MgPd₂Sn₂ (P-3m1) was studied in DFT-r2SCAN, where its density equals 8.00 g/cm³, its cohesive energy equals 3.83 eV/atom and its states at Fermi level equals 0.185 per eV per atom.

Within r2SCAN+rVV10, Ba₂Cd₃Bi₄ (Cmce) is found to have a density of 8.49 g/cm³, an energy above competing phases of -2 meV/atom, a cohesive energy of 2.67 eV/atom and a states at Fermi level of 0.32 per eV per atom.

BaCaCl8 (C2/m) was studied in r2SCAN+rVV10, where its density equals 2.62 g/cm³ and its cohesive energy equals 3.27 eV/atom.

Within DFT-r2SCAN, GaPO₃ (P2₁) is found to have a density of 3.40 g/cm³, an energy above competing phases of 212 meV/atom and a cohesive energy of 4.87 eV/atom.

Mg3Hg3CdPb (R-3m) was studied in DFT-PBEsol, where its density equals 9.37 g/cm³ and its states at Fermi level equals 0.37 per eV per atom.

SbAsI3Br3 (R3) was studied in r2SCAN+rVV10, where its density equals 4.55 g/cm³ and its cohesive energy equals 2.24 eV/atom.

Cd(SCN)₂ (P2₁/c) was studied in DFT-r2SCAN, where its density equals 2.92 g/cm³, its energy above competing phases equals 336 meV/atom and its cohesive energy equals 4.44 eV/atom.

BaRhH (P4/mmm) was studied in r2SCAN+rVV10, where its density equals 7.15 g/cm³, its energy above competing phases equals 87 meV/atom, its cohesive energy equals 3.82 eV/atom and its states at Fermi level equals 0.06 per eV per atom.

Within DFT-r2SCAN, Be2C (Fm-3m) is found to have a density of 2.47 g/cm³, an energy above competing phases of -289 meV/atom and a cohesive energy of 5.36 eV/atom. Measurements on Be2C (Fm-3m) find a density of 2.44 g/cm³ (X-ray) and a cohesive energy of 5.12 eV per atom (cubic, atomization energy from thermochemical data at 298 K).

Within DFT-r2SCAN, Zr₃Ga₂ (P4/mbm) is found to have a density of 6.86 g/cm³, an energy above competing phases of -10 meV/atom, a cohesive energy of 5.17 eV/atom and a states at Fermi level of 0.66 per eV per atom.

Within DFT-r2SCAN, K3AlF6 (Fm-3m) is found to have a density of 2.75 g/cm³, an energy above competing phases of 18 meV/atom and a cohesive energy of 4.56 eV/atom.

Within r2SCAN+rVV10, antiperovskite SrPt₃P is found to have a density of 12.85 g/cm³, an energy above competing phases of -33 meV/atom, a cohesive energy of 5.69 eV/atom and a states at Fermi level of 0.44 per eV per atom.